First-principles data

Task: estimate the EAM (force field) result for the (100) NiAgCu2 surface (I-4m2) (3.7 Å film).
Answer: E_surf 1.35 J/m²

Task: estimate the rev-vdW-DF2 result for Zr_Ti in β-TiCl3 (P6_3/mcm) (1 in 6).
Answer: total spin moment ms of the cell 0.736 Bohr magnetons and largest atomic spin magnetic moment 0.148 Bohr magnetons

Task: estimate the PET-OMat-S (machine-learned potential) result for Ta2CAl (R-3m).
Answer: mean atomic volume 14.8 Å^3/atom

Task: estimate the PBEsol result for the (11-20) surface of Ge3C (P3m1) (3.6 Å film).
Answer: average nearest-neighbor distance ⟨dNN⟩ 2.018 Å, geometric slab thickness excluding atomic radii 3.199 Å and shortest nearest-neighbor distance 1.869 Å

Task: estimate the r2SCAN result for Ca2ZrTiO6 (Fm-3m).
Answer: mean atomic volume 12.7 Å^3/atom

Task: estimate the MACE-MPA-0 (machine-learned potential) result for the (11-20) Pb3Si5 surface (R3m) (10.7 Å film).
Answer: E_surf 0.51 J/m²

Task: estimate the r2SCAN+D3(BJ) result for ordered Sb2S1.5Se1.5 (Pm).
Answer: E_f -0.33 eV/atom

Task: estimate the PBEsol result for V_Zn[0] (site 2 of 2) in MgZn2O3 (R3) (24-atom cell) (remark: doubtful: the moment doesn't fit the electron count, so bands are partly filled on this k-mesh).
Answer: total spin moment ms of the cell 1.841 Bohr magnetons and largest atomic spin magnetic moment 0.308 Bohr magnetons

Q: What does WC give for the (110) MoTi surface (Pm-3m) (4.4 Å film)?
A: The density of states within about 0.2 eV of the Fermi energy is 1.555 states/eV per atom.

Q: What does LDA give for the (111) Cu2O surface (Pn-3m) (9.9 Å film) (remark: doubtful: it includes the strain energy of another functional's geometry)?
A: The E_surf is 1.15 J/m².

Q: What does vdW-DF2 give for the (010) MoP2 surface (Cmc2_1) (22.3 Å film) (remark: doubtful: it includes the strain energy of another functional's geometry)?
A: The E_surf is 0.99 J/m².

Q: What does r2SCAN give for Cd2ZnTe3 (Pm)?
A: The hole conductivity effective mass (directional harmonic mean) is 0.241 m_e.

Task: estimate the PET-OMAD-S (machine-learned potential) result for V_C[0] (site 2 of 5) in ordered Sn0.2Si0.8C (R3m) (30-atom cell, from the pure elements).
Answer: formation energy E_f 3.67 eV

Task: estimate the MS2 result for Sc_Hf in C14 HfAl2 (P6_3/mmc) (1 in 12).
Answer: density of states within about 0.4 eV of the Fermi energy 0.371 states/eV per atom

Q: What does PBE give for Si_N in ordered Sc0.5Ga0.5N (R-3m) (7.14% Si) (remark: doubtful)?
A: The total spin moment ms of the cell is 0.310 Bohr magnetons and the largest atomic spin magnetic moment is 0.046 Bohr magnetons.

Q: What does SCAN give for the (010) ordered In0.8Ga0.2P0.8As0.2 surface (Cm) (8.2 Å film) (remark: doubtful: it includes the strain energy of another functional's geometry)?
A: The E_surf is 0.69 J/m².